DFT results

amorphous InGaZnO₄ quenched at 270 K/ps, Ga atom (neighbours O at 1.82, 1.83, 1.83 and 1.90 Å; nearest metal Zn at 2.97 Å; 4.44 Å from the defect) at an O vacancy (charge +1; the missing O was bonded to 1 In and 3 Zn; nearest metals In at 1.6 Å, Zn at 1.9 Å, Zn at 2.3 Å, Zn at 2.4 Å and Ga at 3.6 Å); LAK on r2SCAN geometries (remark: a learned potential made the glass; this form is never the stable one in HSE06); integrated s spin density within the atom's PAW sphere 0.004 electrons; p spin population ρp inside the atom's PAW sphere 0.007 electrons; net spin of d character in the atom's projector augmented-wave sphere 0.001 electrons